Compound	Space group	System	Method	Remark	Result
Mo2SSeTe2	C2/m	ultrathin sheet, 1 monolayer	DFT (LDA)	doubtful	electron affinity 4.50 eV
Co5Ge3	P63/mcm	Pb substituting for Ge, 1 in 12	DFT-HSE06	doubtful: it includes the strain energy of another functional's geometry	substitution energy 1.25 eV
Hf2MnCo3	R-3m	-	DFT-r2SCAN	-	lattice constant a 4.948 Å; lattice constant c 11.92 Å
ZrRhAs	P-62m	-	DFT-HSE06	-	theoretical band gap 0.00 eV
Sr5AgZn4	P4/mmm	(101) surface plane, slab thickness = 3.7 Å	DFT-r2SCAN	-	density of states within about 0.2 eV of the Fermi level 0.961 states/eV per atom
Ta5NbW6	Immm	(001) surface plane, slab thickness = 20.4 Å	DFT-PBEsol	-	density of states within about 0.2 eV of the Fermi level 0.763 states/eV per atom
Ti5V3C4	Cm	neutral Ti vacancy (site 2 of 5), 36-atom cell, from the pure elements	DFT-HSE06	doubtful: it includes the strain energy of another functional's geometry	formation energy 5.21 eV
MgLaRu	P-62m	(10-10) surface plane, slab thickness = 12.5 Å	DFT-r2SCAN	-	mean distance to the nearest neighbour 2.561 Å; distance between the film's outermost nuclei 11.98 Å; shortest distance between two atoms 2.287 Å
Au3Cu	Pm-3m	Rh at the Au position, 1 out of 24	r2SCAN-L	doubtful: it includes the strain energy of another functional's geometry	substitution energy 0.12 eV
MnTe2S6	C2/m	neutral F interstitial, 27-atom supercell, elemental reference states	rVV10	doubtful: a reported test of magnetic order or of stability may not show what is said of it	formation energy -1.54 eV
Fe2RhAu	I4/mmm	(100) surface, 5.7 Å film	MS-B86bl	-	density of states within about 0.2 eV of the Fermi level 0.794 states/eV per atom; spin polarisation near the Fermi level -59.78 %; largest spin moment on one atom 3.226 μB
NbRu6Al5	Immm	(001) surface, 12.7 Å film	DFT-r2SCAN	-	surface energy 2.44 J/m²
AgIn2SbTe2	Cmc2_1	(010) surface plane, slab thickness = 11.8 Å	DFT-HSE06	-	theoretical smallest direct gap 1.273 eV
Zr6ZnSb2	P-62m	-	optB88-vdW	doubtful: it includes the strain energy of another functional's geometry	formation energy -0.50 eV per atom
Cu2MoSe4	I-42m	-	DFT (LDA)	-	theoretical widest gap near the Fermi level 0.817 eV; theoretical gap between filled and empty levels 0.817 eV
Be12Mo	I4/mmm	neutral Mo vacancy, cell size N_atoms = 52	DFT-PBEsol	-	density of states within about 0.4 eV of the Fermi level 0.177 states/eV per atom